Calculations on the Hf_{Zr}–F_{O} pair in monoclinic ZrO₂ (charge 0, spin 1/2, on the O site with 3 Zr at a mean 2.09 Å, about C1 symmetry, nucleus: Zr with 7 O at 2.04 to 2.28 Å, 3.37 Å from the atom with the most spin) with DFT-HSE06 (remark: hardly checked against measurements for such a metal; much of the isotropic part may be the PAW potential's error; the isotropic part is numerically unsure by about 3 MHz; the orbital term is left out, and may be large; the isotropic part lacks core polarization) yield a principal ⁹¹Zr hyperfine value (smallest in size) of 7.30 MHz, a principal ⁹¹Zr hyperfine value (middle in size) of 10.0 MHz and a principal ⁹¹Zr hyperfine value (largest in size) of 12.3 MHz. With DFT-HSE06, we obtain for the La_{Zr}–F_{O} pair in ordered Hf₀.₅Zr₀.₅O₂ (space group Pc) (polar orthorhombic phase, Hf and Zr in alternate (001) planes, charge -1, spin 1/2, on the O site with 1 Hf and 2 Zr at a mean 2.11 Å, about C1 symmetry, nucleus: Zr with 7 O at 2.07 to 2.22 Å, 3.3 Å from the atom with the most spin) (remark: hardly checked against measurements for such a metal; this charge is never the stable one; much of the isotropic part may be the PAW potential's error; the isotropic part is numerically unsure by about 3 MHz; the orbital term is left out, and may be large; the isotropic part lacks core polarization) a principal ⁹¹Zr hyperfine value (smallest in size) of 13.3 MHz, a principal ⁹¹Zr hyperfine value (middle in size) of 20.6 MHz and a principal ⁹¹Zr hyperfine value (largest in size) of 24.5 MHz.